Compound & Space group & Method & Average high-frequency dielectric constant & n$_{∞}$ (orientational average) \\
\hline
LiAuO$_{2}$ & Cmcm & AK13 & 4.440 & 2.107 \\